Crystal & Symmetry & Case & Functional & Remark & Result \\
\hline
hydroxylated (101) surface of α-cristobalite SiO$_{2}$, 4.9 OH nm⁻², all single silanols & - & reaction O-H* + SiH3(NiPr2) → O-SiH3* + HNiPr2 (first ligand exchange), 1.63 nm² slab cell & transition-state theory on ωB97M-V//r²SCAN+rVV10 & r2SCAN+rVV10 missed its lab check on barriers & log10 of the rate constant of crossing the barrier in s⁻¹ (from the adsorbed state, 100 °C) 7.1; log10 of the rate constant of crossing the barrier in s⁻¹ (from the adsorbed state, 200 °C) 8.2; log10 of the rate constant of crossing the barrier in s⁻¹ (from the adsorbed state, 300 °C) 8.8; log10 of the rate constant of crossing the barrier in s⁻¹ (from the adsorbed state, 400 °C) 9.3 \\
zinc & P6$_{3}$/mmc & twin-like I3 (T2) stacking fault on (0001) planes & r2SCAN & rough & expansion normal to the fault 0.14 Å \\
the second transition state in the aqueous cleavage of the Si-O bond of SiF3-OAs(OH)2 (a cluster model of arsenic-doped oxide) by OH⁻ & - & 3 further explicit waters, etchant at 1 mol/L, associative path; at this point: Si-O forms & ωB97M-V/SMD//B3LYP-D4 & - & Si-O Wiberg bond order (bond to the leaving group) 0.62; intrinsic atomic orbital charge on the central Si 1.97 e; intrinsic atomic orbital charge on the leaving O -0.95 e; Si-O Wiberg bond order (forming bond) 0.06 \\
wurtzite Al$_{0.75}$Sc$_{0.25}$N alloyed with Y at 2.08% of the cation sites & - & zero pressure, single Al$_{35}$Sc$_{12}$YN$_{48}$ SQS realization, lowest switching path found with all atoms free to move independently, 48 f.u. & r²SCAN+rVV10 & - & volume per cation site (at the transition state) 22.96 Å³; c/a ratio (at the transition state) 1.539; calculated band gap (at the transition state) 3.32 eV \\
am-InGaZnO$_{4}$ & - & O atom (bonded to 1 In, 1 Ga and 1 Zn; to 1 In, 1 Ga and 2 Zn without the defect; 3.37 Å from the defect) at interstitial H (charge -1; as a hydroxyl; nearest metals Zn at 2.3 Å, Zn at 2.5 Å, Ga at 2.6 Å, Zn at 2.6 Å and Ga at 2.7 Å) & HSE06 on r²SCAN geometries & such values missed their lab check; a learned potential made the glass; metals trap two of the electrons, and in HSE06 such forms are almost never as stable as charge +1 & quadrupole coupling C_Q of ¹⁷O 5.19 MHz \\
Cu2O & Pn-3m & vacancy of O next to a vacancy of O, charge 0, atom: O with 4 Cu at 1.86 to 1.96 Å, 3.4 Å from the defect & r²SCAN ΔSCF & such values missed their lab check & core-level O 1s binding-energy shift (relative to the perfect crystal) -0.37 eV; initial-state part of the O 1s shift (relative to the perfect crystal) -0.20 eV; final-state (screening) part of the O 1s shift (relative to the perfect crystal) -0.17 eV \\
YAl3N4 & Cm & O on N's site, an ordered alloy, on the 2a site with 2 Al + 2 Y neighbours at a mean 1.99 Å & r2SCAN & a lower state may be missing & unpaired electrons (charge +1) 0.0 \\
aqueous Si-N bond scission in Si(NHSiH$_{3}$)(NH$_{2}$)$_{2}$-NHSiH$_{3}$ (a cluster representing silicon nitride) by HF in the presence of H$_{3}$O⁺ & - & associative mechanism, 3 additional explicit waters, preformed etchant complex at 1 mol/L & LC-ωPBE-D3(BJ)/SMD//B3LYP-D4 & this method missed its lab check & Gibbs energy of the reactant complex relative to the separated reactants (25 °C) -34.6 kJ/mol; Gibbs energy of the first transition state relative to the separated reactants (Si-F forms, 25 °C) -16.1 kJ/mol; Gibbs energy of the first intermediate relative to the separated reactants (adduct, 25 °C) -105.6 kJ/mol; Gibbs energy of the second transition state relative to the separated reactants (Si-O forms, 25 °C) -58.3 kJ/mol; Gibbs energy of the second intermediate relative to the separated reactants (adduct, 25 °C) -89.6 kJ/mol; Gibbs energy of the third intermediate relative to the separated reactants (adduct, 25 °C) -65.5 kJ/mol \\
Al$_{2}$SiO$_{5}$ in non-crystalline form & - & one H2O molecule, most favorable site in one cell, center to nearest glass atom 2.23 Å before insertion, shortest contact after insertion 1.61 Å for H–O & PBE0-D3(BJ) on r²SCAN+rVV10 geometries & not checked against measurements; a learned potential made the glass; bonds of the glass change; for the intact gas, which may also react with the glass & solution energy (from the free gas, negative if bound) -1.63 eV \\
formation of solid MoSi$_{2}$ from MoI$_{4}$(g) and 9 SiH$_{2}$Cl$_{2}$(g) with release of SiI$_{4}$(g), 6 SiHCl$_{3}$(g) and 6 H$_{2}$(g) & - & - & ωB97M(2) with measured sublimation enthalpies and rev-vdW-DF2's formation energy of the solid & the same calculation in ωB97M-V missed its lab check & reaction enthalpy at 298 K -4.25 eV \\
Ru(CH3NC(CH3)NCH2) adsorbed on Ru/Si-terminated CsCl-type RuSi(110) & - & - & RPBE//rev-vdW-DF2 & the same calculation in rev-vdW-DF2 missed its lab check & formation energy (against Ru(s), CH4(g), NH3(g) and H2(g)) 6.97 eV \\
one Nb atom on free-standing pristine monolayer GaSe & - & - & r²SCAN+rVV10 & this method missed its lab check; the top is a crossing of two electronic states; the highest hop lies on one face, not in the crossing & energy relative to the free atom (at the transition state for passing through) -1.26 eV; energy relative to bulk Nb (at the transition state for passing through) 5.50 eV \\
gas-phase dissociative ionization e⁻ + AlMe(OMe) → AlMe + OCH3⁺ (rearranged) + 2 e⁻ & - & - & CCSD(T)//ωB97X-D3(BJ) & not checked against measurements & thermochemical threshold energy at 0 K 10.52 eV \\
otherwise hydrogen-covered silicon (001)-(2×1) surface & - & reaction Si2H6(g) → SiH3* + SiH3* (dissociative adsorption) at neighbouring atoms of two dimers in one row (bare Si and bare Si), 2.36 nm² slab cell & RPBE//r²SCAN+rVV10 & not checked against measurements & adsorption energy before reaction (negative if bound) 0.24 eV; reaction energy (from the separated reactants to the product) -2.09 eV \\
amorphous Si3N4 with 4.3 NH2 and 4.3 NH per nm² & - & reaction Mo(CO)6 → Mo(CO)5* + CO at a full inhibitor layer of butylamine (bound by BuNH2 → C4H11N*; 1.7 per nm²), 1.16 nm² cell, gas at 10 Pa & transition-state theory on r²SCAN+rVV10 & not checked against measurements; its edge-sharing tetrahedra may be unusually reactive; one patch of a glass that a learned potential made; the reference layer relaxed to a lower form; the slab has a lower form; with estimated vibrations & log10 of the net rate per site in s⁻¹, ignoring competing reactions (150 °C) -6.4; log10 of the net rate per site in s⁻¹, ignoring competing reactions (250 °C) -5.2; log10 of the net rate per site in s⁻¹, ignoring competing reactions (350 °C) -4.4 \\
wurtzite GaN alloyed with Sc at 25% of the cation sites & - & (0001)-oriented film at -1% biaxial strain, single Ga$_{36}$Sc$_{12}$N$_{48}$ special quasirandom structure & r²SCAN+rVV10 & not checked against measurements & electromechanical coupling kt² 4.7 % \\